DFT results

| Formula | Case | Functional | Shortest distance from the central copper atom to a ligand oxygen atom [Å] | Longest Cu–O distance from the central atom to a ligand [Å] | Smallest oxygen–copper–oxygen angle [degrees] | Largest O–Cu–O bond angle [degrees] |
|---|---|---|---|---|---|---|
| gaseous Cu(acac)(thf)⁺ | doublet, cation of: (acetylacetonato)(tetrahydrofuran)copper | ωB97X-D3(BJ) | 1.808 | 1.907 | 100 | 157 |